First-principles data

compound & symmetry & system & functional & remark & result \\
\hline
SiH_ads → H_ads + Si_ads on the (110) surface of tungsten & - & - & harmonic transition-state theory on r2SCAN+rVV10//rev-vdW-DF2 & the same calculation in rev-vdW-DF2 missed its lab check on barriers; the saddle is mainly another motion than the bond's breaking & log10(kf/s⁻¹) at 200 °C 9.7; log10(kf/s⁻¹) at 300 °C 10.3; log10(kf/s⁻¹) at 400 °C 10.7; log10 of the backward rate constant in site⁻¹ s⁻¹ at 300 °C and unit coverages 6.7 \\
cubic diamond (C) & - & substitutional O dopant (O(C)), neutral defect with 2 unpaired electrons, concentration 1 × 10²⁰ cm⁻³ & PBEsol (partly with r2SCAN force constants) + T-matrix and Boltzmann transport & the same calculation in r2SCAN missed its lab check; leaves out scattering by the defect's spin or reorientation; from a small supercell, whose images affect the defect strongly & phonon thermal conductivity at 300 K with the defect's mass mismatch but unchanged force constants 1990 W/m·K; κ_lat at 300 K with the defect modeled as a pure force-constant perturbation 850 W/m·K \\
pair of neutral S and Pt atoms in vacuum & - & lowest unrestricted SCF solution located & scalar-relativistic r2SCAN & - & 2M_S at R = 0.3 Å 0.00; 2M_S at R = 0.35 Å 0.00; 2M_S at R = 0.4 Å 0.00; 2M_S at R = 0.45 Å 0.00; 2M_S at R = 0.5 Å 0.00; 2M_S at R = 0.6 Å 0.00 \\
wurtzite ZnO & P63mc & Li on Zn's site, charge -1 & r²SCAN & - & on-site IFC of Li (softest axis) 4.7 eV/Å²; intermediate principal on-site spring constant k_mid of lithium 5.0 eV/Å²; on-site spring constant k_max of lithium in the direction of greatest stiffness 5.0 eV/Å² \\
thermal ALD of Ir on Ir(211) from Ir(MeCp)(chd), then CH3OH & - & doses: 10 Pa for 2 s then 100 Pa for 10 s, with 5 s purges, chd: 1,3-cyclohexadiene & a mean-field microkinetic model on r2SCAN+rVV10//rev-vdW-DF2 (worse than guessing on published processes) & this model missed its lab check; every site acts as a step edge in the model; the precursor already loosens a ligand as it lands; the model has no sink for the precursor's carbon, so any that stays limits growth; no growth of Ir, with solid C favoured; that may be false, as this functional puts deposition too far uphill; not yet steady; may be a numerical spike & net Ir atom uptake per ALD cycle at 100 °C 0.0099 atoms/nm² \\
4H-SiC & - & H–H defect pair (Hᵢ–Hᵢ), 4H polytype, charge state 0, C_3v symmetry & HSE06 at r2SCAN's lattice & - & d(H–H) at the defect 0.750 Å \\
a-InGaZnO₄ (cooling rate 270 K/ps) & - & nearest metal to an H on metal at an O vacancy holding one H (charge +1) & r2SCAN ΔSCF & not checked against measurements; a learned potential made the glass; without the cell's charged background, about 0.2 eV higher per unit of positive charge; some sites include a lasting rearrangement of the glass & lowest Zn 2p binding energy shift among 8 Zn sites with respect to the Zn average in the defect-free film -0.16 eV; shift in Zn 2p core-electron binding energy (ΔCEBE) from the Zn average of the film without defects, maximum of 8 zinc sites 0.87 eV \\
amorphous TiO2 with 4.1 OH per nm² & - & HfCl4 adsorbed on a full inhibitor layer of ethanol (bound by EtOH + OH* → C2H5O* + H2O; 4.1 per nm²), less one molecule per cell,, 1.46 nm² cell & transition-state theory on rev-vdW-DF2//r2SCAN+rVV10 & not checked against measurements; one patch of a glass that a learned potential made; with estimated vibrations & Arrhenius parameter Ea of molecular desorption at 250 °C 1.72 eV; log10(k_des/s⁻¹) for molecular desorption at 150 °C -2.7; log10(k_des/s⁻¹) for molecular desorption at 250 °C 1.2; log10(k_des/s⁻¹) for molecular desorption at 350 °C 3.9 \\
an adlayer of CO on Mo/Si-terminated tetragonal MoSi2(110) & - & 1.25 nm² cell & harmonic free energies on optB88-vdW//rev-vdW-DF2 & not checked against measurements; rough, and ignores reactions & equilibrium coverage at 200 °C and 10 Pa CO 5.6 per nm²; equilibrium coverage at 300 °C and 10 Pa CO 5.6 per nm²; equilibrium coverage at 400 °C and 10 Pa CO 5.6 per nm² \\
alpha-quartz SiO₂ & P3₂21 & Mg–H defect pair (Mg(Si)–Hᵢ), charge 0, spin 1/2, about C1 symmetry, nucleus: O with 2 Si at 1.61 Å, 2.62 Å from the atom with the most spin & HSE & - & oxygen-17 hyperfine interaction tensor eigenvalue closest to zero -3.60 MHz; oxygen-17 hyperfine interaction tensor eigenvalue with the middle absolute value -3.84 MHz; ¹⁷O A-tensor eigenvalue of largest magnitude -11.2 MHz; core correction A1c to the ¹⁷O Fermi-contact hyperfine coupling 1.84 MHz \\
an O vacancy in amorphous In-Ga-Zn oxide (In:Ga:Zn = 1:2:1) & - & mean over O sites bonded to 2 Ga + 2 Zn & r²SCAN & a learned potential made the glass; not checked against measurements & energy relative to the average O site, charge +2 -0.05 eV \\
gaseous Sc(acnac)3 & - & acnac: 4-methylamino-3-penten-2-onato & PBE0-D3(BJ) & - & molecular dipole 2.04 D; HOMO level -5.68 eV; computed HOMO–LUMO gap 4.77 eV; vibrational zero-point energy 1208.8 kJ mol⁻¹; standard-state entropy at 298 K 790 J/(mol K); harmonic frequency of the mode with the highest IR intensity 1576 cm^-1 \\